Calculated properties

CaCuBi [P-62m], (10-10) surface, 6.2 Å film by PET-MAD-S 1.6 (machine-learned potential) → surface energy 0.83 J/m2
alpha-Ta(001) slab, 8.2 Å thick by SCAN+rVV10 (remark: doubtful: it includes the strain energy of another functional's geometry) → surface energy 2.82 J/m2; vs experiment: Ta (Im-3m): mean surface energy 2.5 J/m² (solid at melting point)
Sr2AuBi [Fm-3m], (110) surface, 13.9 Å film by HSE06 → surface energy 0.50 J/m2
MoPt2(110) slab [Immm], 9.0 Å thick by HSE06 (remark: doubtful: it includes the strain energy of another functional's geometry) → surface energy 2.15 J/m2
MgCd2S2Se(100) slab [Imm2], 6.2 Å thick by r²SCAN → surface energy 0.52 J/m2
NiCu4Al2 [R3m], (11-20) surface, 6.6 Å film by r²SCAN+rVV10 → surface energy 1.77 J/m2
Hf6InN(11-20) slab [R-3], 12.6 Å thick by optB88-vdW (remark: doubtful: it includes the strain energy of another functional's geometry) → surface energy 2.09 J/m2
wolframite InTaO4(001) slab [P2/c], 7.8 Å thick by PBEsol → surface energy 1.48 J/m2
La2NiAl4Ge2 [I4/mmm], (101) surface, 12.4 Å film by HSE06 (remark: doubtful: it includes the strain energy of another functional's geometry) → surface energy 1.13 J/m2
InGaSSe [P2/m], (100) surface, 9.4 Å film by PBEsol → surface energy 0.42 J/m2
RuBiSb(010) slab [P21/c], 10.2 Å thick by AM05 (remark: doubtful: it includes the strain energy of another functional's geometry) → surface energy 1.14 J/m2
CoPtCu4(10-10) slab [P-3m1], 4.5 Å thick by r²SCAN → surface energy 1.85 J/m2
YScAgCu(110) slab [P4mm], 7.2 Å thick by HSEsol (remark: doubtful: it includes the strain energy of another functional's geometry) → surface energy 1.26 J/m2
NiCu(10-11) slab [R-3m], 8.5 Å thick by r²SCAN+rVV10 (remark: doubtful: it includes the strain energy of another functional's geometry) → surface energy 2.34 J/m2
Ta2VW3(110) slab [P4/mmm], 8.9 Å thick by PET-OMat-S (machine-learned potential) → surface energy 2.73 J/m2
Sc4RhPd2Au(10-10) slab [R-3m], 4.0 Å thick by PBEsol → surface energy 1.55 J/m2
InP(001) slab [P42/mnm], 14.6 Å thick by r²SCAN+D3(BJ) → surface energy 0.82 J/m2; vs experiment: InP (F-43m): surface energy 0.86 J/m² ((110) face, fracture surface energy)
Ti4MoNi(110) slab [P4/mmm], 4.4 Å thick by SevenNet-0 (machine-learned potential) → surface energy 1.93 J/m2
Al4Si [I4/m], (101) surface, 13.5 Å film by r²SCAN → surface energy 1.02 J/m2
AcOBr(101) slab [P4/nmm], 11.1 Å thick by PBEsol → surface energy 0.82 J/m2
ScZn2(10-10) slab [P63/mmc], 9.0 Å thick by PET-OMAD-S (machine-learned potential) → surface energy 1.39 J/m2
SnTe2(0001) slab [P-3m1], 17.1 Å thick by HISS (remark: doubtful: it includes the strain energy of another functional's geometry) → surface energy 0.02 J/m2
CdS(11-20) slab [R3m], 4.1 Å thick by HSE06 → surface energy 0.32 J/m2
Fe7Ir(100) slab [I4/mmm], 10.1 Å thick by BEEF-vdW (remark: doubtful: it includes the strain energy of another functional's geometry) → surface energy 2.38 J/m2